{"formula": "Ga3InSb4", "sg": "No. 156", "case": "biaxially strained by +1.5% in the (0001) plane", "xc": "DFT (PBEsol)", "out-of-plane strain ε⊥ for the (0001) orientation [%]": -0.669}
{"formula": "V3Mn3Sn2", "sg": "P-6m2", "case": "+0.8% biaxial strain in the (0001) plane", "xc": "DFT (PBEsol)", "out-of-plane strain ε⊥ for the (0001) orientation [%]": -0.968}
{"formula": "wurtzite AlN", "case": "biaxially strained by +1.5% in the (0001) plane", "xc": "DFT (PBE)", "out-of-plane strain ε⊥ for the (0001) orientation [%]": -0.852}
{"formula": "wurtzite BeTe", "case": "biaxially strained by -0.75% in the (0001) plane", "xc": "DFT (PBE)", "out-of-plane strain ε⊥ for the (0001) orientation [%]": 0.237}
{"formula": "Hf3Ti2Ga3", "sg": "P63/mcm", "case": "+1.2% biaxial strain in the (0001) plane", "xc": "DFT (r2SCAN)", "out-of-plane strain ε⊥ for the (0001) orientation [%]": -0.583}
{"formula": "MgZnSn2O6", "sg": "R3", "case": "+2.4% biaxial strain in the (0001) plane", "xc": "DFT (PBEsol)", "out-of-plane strain ε⊥ for the (0001) orientation [%]": -1.875}
{"formula": "Cu3Sn", "sg": "No. 194", "case": "biaxially strained by -2% in the (0001) plane", "xc": "DFT-LDA", "out-of-plane strain ε⊥ for the (0001) orientation [%]": 1.985}
{"formula": "FeGeMn", "sg": "No. 194", "case": "biaxially strained by -1% in the (0001) plane", "xc": "DFT (PBEsol)", "out-of-plane strain ε⊥ for the (0001) orientation [%]": 0.499}
{"formula": "ScGaN2", "sg": "R-3m", "case": "-0.5% biaxial strain in the (0001) plane", "xc": "DFT (PBEsol)", "out-of-plane strain ε⊥ for the (0001) orientation [%]": 0.244}
{"formula": "BiCdSbSn", "sg": "No. 160", "case": "biaxially strained by +0.75% in the (0001) plane", "xc": "DFT (PBEsol)", "out-of-plane strain ε⊥ for the (0001) orientation [%]": -0.668}
{"formula": "GeZn5", "sg": "No. 155", "case": "biaxially strained by +2.25% in the (0001) plane", "xc": "DFT (PBE)", "out-of-plane strain ε⊥ for the (0001) orientation [%]": -4.599}
{"formula": "NTiW", "sg": "No. 157", "case": "biaxially strained by -1.2% in the (0001) plane", "xc": "DFT (PBE)", "out-of-plane strain ε⊥ for the (0001) orientation [%]": 1.064}
{"formula": "wurtzite MgTe", "sg": "P63mc", "case": "-3% biaxial strain in the (0001) plane", "xc": "DFT (PBEsol)", "out-of-plane strain ε⊥ for the (0001) orientation [%]": 2.741}
{"formula": "HfMoS4", "sg": "No. 187", "case": "biaxially strained by -1.5% in the (0001) plane", "xc": "PBE+D3(BJ)", "out-of-plane strain ε⊥ for the (0001) orientation [%]": 0.435}
{"formula": "PbSnSSe", "sg": "R3m", "case": "+1% biaxial strain in the (0001) plane", "xc": "DFT (PBEsol)", "out-of-plane strain ε⊥ for the (0001) orientation [%]": -1.089}
{"formula": "MgZnSe2", "sg": "P3m1", "case": "-1.6% biaxial strain in the (0001) plane", "xc": "DFT (PBEsol)", "out-of-plane strain ε⊥ for the (0001) orientation [%]": 1.218}
{"formula": "O2Si", "sg": "No. 181", "case": "biaxially strained by +3% in the (0001) plane", "xc": "DFT (PBE)", "out-of-plane strain ε⊥ for the (0001) orientation [%]": -3.677}
{"formula": "N2NbTa", "sg": "No. 187", "case": "biaxially strained by +1% in the (0001) plane", "xc": "DFT (PBE)", "out-of-plane strain ε⊥ for the (0001) orientation [%]": -0.515}
{"formula": "Hf3N5Ti2", "sg": "No. 166", "case": "biaxially strained by -1.5% in the (0001) plane", "xc": "DFT (PBEsol)", "out-of-plane strain ε⊥ for the (0001) orientation [%]": 1.233}
{"formula": "CuPt", "sg": "No. 156", "case": "biaxially strained by +2.25% in the (0001) plane", "xc": "DFT (r2SCAN)", "out-of-plane strain ε⊥ for the (0001) orientation [%]": -1.985}
{"formula": "BrCl2Na3", "sg": "No. 187", "case": "biaxially strained by +1.5% in the (0001) plane", "xc": "DFT (PBEsol)", "out-of-plane strain ε⊥ for the (0001) orientation [%]": -0.610}
{"formula": "Co3Ge2SiTi3", "sg": "No. 189", "case": "biaxially strained by +1% in the (0001) plane", "xc": "DFT (PBE)", "out-of-plane strain ε⊥ for the (0001) orientation [%]": -1.253}
{"formula": "ClPZn2", "sg": "No. 156", "case": "biaxially strained by -0.75% in the (0001) plane", "xc": "PBE+D3(BJ)", "out-of-plane strain ε⊥ for the (0001) orientation [%]": 0.364}
{"formula": "AsIn4P2Sb", "sg": "No. 160", "case": "biaxially strained by -0.8% in the (0001) plane", "xc": "DFT (PBE)", "out-of-plane strain ε⊥ for the (0001) orientation [%]": 0.455}
{"formula": "Al3O6Sc", "sg": "No. 146", "case": "biaxially strained by -1.5% in the (0001) plane", "xc": "DFT (PBEsol)", "out-of-plane strain ε⊥ for the (0001) orientation [%]": 1.004}
{"formula": "In3GaTe2Se2", "sg": "P3m1", "case": "+2.4% biaxial strain in the (0001) plane", "xc": "r²SCAN+D3(BJ)", "out-of-plane strain ε⊥ for the (0001) orientation [%]": -1.545}
{"formula": "Hf3S4Se4Zr", "sg": "No. 156", "case": "biaxially strained by +0.8% in the (0001) plane", "xc": "PBE+D3(BJ)", "out-of-plane strain ε⊥ for the (0001) orientation [%]": -0.328}
{"formula": "Li2NbO6Ta", "sg": "No. 148", "case": "biaxially strained by +3.6% in the (0001) plane", "xc": "DFT (PBE)", "out-of-plane strain ε⊥ for the (0001) orientation [%]": -2.351}
{"formula": "Hf2MoN4Nb", "sg": "No. 156", "case": "biaxially strained by +0.8% in the (0001) plane", "xc": "DFT (PBE)", "out-of-plane strain ε⊥ for the (0001) orientation [%]": -0.520}
{"formula": "Ga3O6Y", "sg": "No. 146", "case": "biaxially strained by -3% in the (0001) plane", "xc": "DFT (PBE)", "out-of-plane strain ε⊥ for the (0001) orientation [%]": 2.520}
{"formula": "WMoSeTe2S", "sg": "P3m1", "case": "+1% biaxial strain in the (0001) plane", "xc": "rev-vdW-DF2", "out-of-plane strain ε⊥ for the (0001) orientation [%]": -0.454}
{"formula": "CdPb3SSe3", "sg": "No. 160", "case": "biaxially strained by +1% in the (0001) plane", "xc": "DFT (PBEsol)", "out-of-plane strain ε⊥ for the (0001) orientation [%]": -1.141}